First-principles data

At the DFT-r2SCAN level, Ca2YMg3 (P4/mmm, no. 123) shows a nearest neighbours (Y–Mg) of 3.32 Å and a nearest neighbours (Ca–Mg) of 3.43 Å.
At the r²SCAN shifted to the HSE06 gap level, NiGaIO6 (P-31c) shows a refractive index at long wavelengths of 1.99, an electronic permittivity of 3.94, a refractive index at 589 nm of 2.03, a birefringence at long wavelengths of 0.048, a birefringence at 589 nm of 0.044 and a Abbe number of 32.
According to r²SCAN+rVV10, C10H14LiN5O3 (P-1, no. 2) has a nearest neighbours (C–H) of 1.09 Å, a nearest neighbours (C–N) of 1.16 Å, a nearest neighbours (N–N) of 1.32 Å, a nearest neighbours (C–O) of 1.42 Å and a nearest neighbours (Li–O) of 2.04 Å.
According to DFT-r2SCAN, La2Cu4AuSn3 (P-4m2) has an interband ε2 (3 eV) of 10 and an interband ε2 (5 eV) of 7.7.
At the DFT-r2SCAN level, Y3RhPt2ZnSn2 (Amm2) shows a volume of 20.7 Å³/atom.
At the DFT-r2SCAN level, ScCoSi2 (Cmcm) shows a plasma frequency of 3.27 eV, a rms Fermi velocity of 4.93 ×10⁵ m/s, a resistivity times mean free path of 25.3 ×10⁻¹⁶ Ω m², a lowest plasma frequency of 2.99 eV, a highest plasma frequency of 3.56 eV and a resistivity times mean free path along best axis of 22.3 ×10⁻¹⁶ Ω m².
According to r²SCAN+rVV10, TlAg2ZrBr8 (P2/m, no. 10) has a states at Fermi level with spin-orbit coupling of 0.14 per eV per atom.
At the r²SCAN+U level, TlSr2FeO5 (Cmc2_1, no. 36) shows a largest spin moment within a sphere of 3.70 μB and a best other order less best altermagnet of -83 meV per magnetic atom.
At the DFT-HSE06 level, Na2CrCl6 (P2_1/c, no. 14) shows a calculated band gap of 1.28 eV.
According to r²SCAN+rVV10, Rb2NaLaCl6 (P2_1/c, no. 14) has an electron density of states mass of 34 m_e, an effective density of conduction states at 300 K of 5.1e+21 per cm³, a distance to the next conduction band of 0.00 eV, a hole mass of 17 m_e, a hole density of states mass of 19 m_e and an effective density of valence states at 300 K of 2.1e+21 per cm³.
At the r²SCAN+rVV10 level, Na2CeSnBr8 (P2/m, no. 10) shows a sizes of spin moments (with spin-orbit coupling, Ce) of 0.67 μB and a net spin moment (with spin-orbit coupling) of 0.43 μB per formula unit.
According to DFT-HSE06, CeSe2I2 (C2/m, no. 12) has a calculated least direct gap of 1.55 eV, a calculated band gap with spin-orbit coupling of 1.39 eV and a calculated least direct gap with spin-orbit coupling of 1.42 eV.